Computed values

Task: estimate the DFT (PBEsol) result for PbSn4S5 (I4/mmm, No. 139) (+1% uniaxial deformation along [001]).
Answer: total energy per atom referenced to zero strain 1.005 meV/atom and applied uniaxial stress (σ > 0 for tension) 1.373 GPa

Task: estimate the DFT-LDA result for Ba2ZrTiO6 (P4/mmm, No. 123) (+2% uniaxial deformation along [110]).
Answer: total energy per atom referenced to zero strain 4.181 meV/atom and applied uniaxial stress (σ > 0 for tension) 5.237 GPa

Task: estimate the DFT (PBEsol) result for CoCuAl3 (I4mm) (+2% biaxial strain in the (001) plane) (remark: doubtful).
Answer: total energy per atom referenced to zero strain 4.715 meV/atom

Q: What does MACE-MPA-0 (machine-learned potential) give for BaCaTi2O6 (P4mm, No. 99) (biaxially strained by +1.5% in the (001) plane)?
A: The total energy per atom referenced to zero strain is 2.809 meV/atom and the avg. in-plane stress (+ = tension) is 2.743 GPa.

Q: What does DFT (PBEsol) give for Al2PAs (R3m, No. 160) (biaxially strained by +3.6% in the (0001) plane)?
A: The total energy per atom referenced to zero strain is 28.07 meV/atom and the avg. in-plane stress (+ = tension) is 5.527 GPa.

Q: What does rVV10 give for WMoS2Te2 (P-6m2) (-0.8% biaxial strain in the (0001) plane)?
A: The total energy per atom referenced to zero strain is 1.531 meV/atom and the avg. in-plane stress (+ = tension) is -1.466 GPa.

Task: estimate the DFT (PBEsol) result for KNbSe2 (P63/mmc, No. 194) (biaxially strained by -3% in the (0001) plane).
Answer: total energy per atom referenced to zero strain 19.74 meV/atom and avg. in-plane stress (+ = tension) -4.737 GPa

Q: What does PET-OMat-S (machine-learned potential) give for sodium chloride (-3% uniaxial deformation along [111])?
A: The total energy per atom referenced to zero strain is 2.073 meV/atom and the applied uniaxial stress (σ > 0 for tension) is -0.930 GPa.

Task: estimate the r2SCAN meta-GGA result for Hf3Ti2MoN6 (Pm) (-1.6% biaxial strain in the (010) plane) (remark: doubtful).
Answer: total energy per atom referenced to zero strain 9.730 meV/atom

Q: What does PET-MAD-S 1.6 (machine-learned potential) give for ZnHgSeTe (R3m, No. 160) (-4.5% biaxial strain in (10-10), no Poisson relaxation)?
A: The total energy per atom referenced to zero strain is 44.10 meV/atom and the avg. in-plane stress (+ = tension) is -5.746 GPa.

Q: What does MACE-MPA-0 (machine-learned potential) give for Li2TaNbO6 (C2, No. 5) (+0.5% uniaxial deformation along [010])?
A: The total energy per atom referenced to zero strain is 0.158 meV/atom and the applied uniaxial stress (σ > 0 for tension) is 0.773 GPa.

Task: estimate the non-SCC DFTB (tight binding) result for w-boron nitride (biaxially strained by +2.4% in the (0001) plane).
Answer: total energy per atom referenced to zero strain 15.64 meV/atom and avg. in-plane stress (+ = tension) 15.34 GPa